First-principles data

We ran PW6B95-D3(BJ)//ωB97X-D3(BJ) on the gas-phase oxidative addition Ir(Me-amd)(CO)2 + SiH2Cl2 → IrH(Me-amd)(SiHCl2)(CO)2 (Me-amd: N,N'-dimethylacetamidinate) (remark: the same calculation in ωB97M-V missed its lab check on activation energies) and found that its enthalpy barrier at 298 K with respect to the free reactants on the singlet potential energy surface is 26.7 kJ mol⁻¹.